Computed values

monoclinic AgHgPSe4 (space group Pc) by r²SCAN -> calculated minimum direct band gap 1.378 eV
tetragonal NaMgBN2 (space group I-4m2) by LDA -> hole conductivity effective mass (directional harmonic mean) 1.419 m0
trigonal NbWSe3Te (space group P3m1) by r2SCAN+D3(BJ) -> length of lattice vector a 3.424 Å, cell parameter along the c axis 13.30 Å, D_calc 7.888 g/cm3, average nearest-neighbor distance 2.596 Å
monoclinic LaZrN2I (space group P21/m), at 2 GPa by r²SCAN -> frequency of the lowest Γ-point optical mode (negative values denote imaginary frequencies) 53.66 cm^-1